First-principles data

| formula | case | functional | remark | result |
|---|---|---|---|---|
| hydroxylated α-quartz SiO<sub>2</sub>(0001) surface with a geminal silanol density of 9.7 OH/nm² | etch step (*O)2SiF(OH) + HF(g) → (*O)SiF2(OH) + *OH (HF breaking the Si-O back bond), 1.44 nm² cell | ωB97M-V//r²SCAN+rVV10 with a CCSD(T) cluster correction | r2SCAN+rVV10 missed its lab check on barriers | activation barrier relative to the adsorbed state 1.78 eV; E<sub>TS</sub> relative to the separated reactants 1.32 eV; reverse barrier 1.36 eV |
| Si(111) terminated with one H per outermost Si atom | etch step (*Si)SiH2F → *SiF + SiH2(g) (SiH2 leaving), 1.15 nm² cell | rev-vdW-DF2//r²SCAN+rVV10 | r2SCAN+rVV10 missed its lab check on barriers; the products lie above the transition state; the saddle covers only part of the step | forward activation energy 2.34 eV |